[r2SCAN + T-matrix and Boltzmann transport] beta-Si3N4 [P63/m], Er on Si's site, charge -1, no free-carrier scattering, 1e20 defects/cm³, averaged over directions (remark: this method missed its lab check on dopants that give free carriers; the defect's scattering is probably a little low; this method makes the pure crystal's conductivity far too high): excess thermal resistivity at 300 K = 15 m K/kW